- CuAg2N (C2/m): DFT-r2SCAN N-site bond length averaged over the 2 nearest neighbours 1.922 Å
- Mg3S2Se (P-4m2): PET-OMat-S+D3(BJ) (machine-learned potential) V/N 23 Å^3/atom